Calculated properties

| Crystal | System | Functional | Remark | Quadrupole coupling C_Q of ¹⁷O [MHz] | Field-gradient asymmetry η |
|---|---|---|---|---|---|
| a-InGaZnO₄ cooled at a rate of 270 × 10¹² K/s | O atom (bonded to 1 In and 3 Zn; 2.89 Å from the defect) at an O vacancy (charge 0; the missing O was bonded to 2 In and 2 Zn; nearest metals In at 1.4 Å, Zn at 2.0 Å, Zn at 2.0 Å, Zn at 3.3 Å and Ga at 3.3 Å) | r²SCAN | such values missed their lab check; a learned potential made the glass; the structure isn't a minimum in HSE06; includes a lasting rearrangement of the glass | -3.94 | 0.73 |